DFT results

| compound | space group | system | functional | remark | result |
|---|---|---|---|---|---|
| Nb | #229 | vacancy-mediated Cd diffusion, on the Nb sublattice, in a pair with one Nb vacancy | r2SCAN meta-GGA | this method missed its lab check on differences between solutes | Q with thermal equilibrium vacancies 3.27 eV; extrinsic diffusion activation energy (fixed vacancy concentration) 0.49 eV |
| Al7InN8 | #8 | Pt incorporated on the In sublattice, ordered alloy | r2SCAN meta-GGA | this charge state isn't settled | nearest-neighbour Pt–N distance, charge state +1 2.02 Å; Δr(Pt) from the lattice site, q = +1 0.06 Å |
| clean monoclinic ZrO2(-111) | - | ordered monolayer of the carboxylic acid C12H22O2 (R-COOH → RCOO* + H*, R = undec-10-enyl, H* on a surface anion), coverage 4.51 molecules nm⁻², 2 per surface cell | optB88-vdW on rev-vdW-DF2 geometries | not checked against measurements | energy of reaction per attached molecule starting from the unfunctionalised substrate and the gas (negative if downhill) -3.16 eV |
| ferroelectric o-phase (Pca21) ZrO2 (001) layer between two grounded Ti-terminated TiN (111) contacts | - | 8 cation planes thick, rock-salt TiN strained to fit the film, abrupt single-domain model, polarization counted from cubic fluorite, with 1 O added for each outermost cation at its top interface, at the top electrode | TASK on r2SCAN+rVV10 geometries | the same calculation in r2SCAN+rVV10 missed its lab check; includes any change in the interface's bonding | ferroelectric modulation of the electron barrier height (polarisation away from minus towards the electrode) 0.18 eV |
| hydrogen-terminated germanium (111) with one Ge-H bond per top-layer atom | - | etch step (*Ge)SiBr3 + HF(g) → *GeH + SiBr3F(g) (HF breaking the last Si-Ge back bond), A_cell = 1.25 nm² | r2SCAN+rVV10 | not checked against measurements | energy of adsorption before reaction (negative = favourable) -0.24 eV; energy of reaction for infinitely separated reactants and products -0.74 eV; energy of the adsorbed products relative to the separated reactants -1.01 eV; desorption energy of the gas-phase product 0.27 eV |
| amorphous oxide with a metal composition of In:Ga:Zn = 2:3:1 | - | In atom (neighbours O at 2.09, 2.14, 2.16, 2.21 and 2.47 Å; H at 1.96 Å; nearest metal Zn at 2.97 Å; 1.96 Å from the defect) at interstitial H (charge -1; as H on metal; nearest metals In at 2.0 Å, In at 2.0 Å, Ga at 2.6 Å, Zn at 3.2 Å and In at 3.3 Å) | r2SCAN meta-GGA | not checked against measurements; a learned potential made the glass; usually not the lowest form at this charge; without the cell's charged background, about 0.2 eV higher per unit of positive charge; with the core hole its sign may differ | In 1s XPS binding energy shift (initial-state approximation) referenced to the mean of all In sites in the defect-free film -0.03 eV; initial-state contribution to the In 1s binding energy shift, referenced to the same atom with no defect present -0.22 eV |
| amorphous Ga-Zn oxide (Ga:Zn = 1:1) | - | O atom (bonded to 1 Ga and 2 Zn at 1.83 to 1.98 Å), defect-free, quenched sample 3 | r2SCAN meta-GGA | such values missed their lab check; a learned potential made the glass | C_Q (e²qQ/h) of ¹⁷O 3.21 MHz; EFG asymmetry parameter η 0.72 |
| SnF4(001) | - | reaction Sn(NH2)2* + 2 F* → Sn vacancy + SnF2(NH2)2(g) at a top Sn atom (originally bonded to 6 F), 1.65 nm² cell | RPBE//r2SCAN+rVV10 | not checked against measurements | energy cost of releasing the etch product from the surface into the gas phase 2.33 eV |